DFT results

With r2SCAN+rVV10, we obtain for a surface F atom (bonded to Zn, and to Hf of the adsorbate; 0.3 Å below the adsorbate-free surface's top heavy atom) beside intact adsorbed HfCl4 on fluorinated wurtzite ZnO(10-10), with 11.9 F per nm² (coverage 0.75 per nm²) (remark: the surface is metastable, as it has a lower form; at best metastable, as a reacted form is lower; a bond of the surface opens) a bond length F-Zn of 2.14 Å and a bond length F-Hf (to the adsorbate) of 2.09 Å.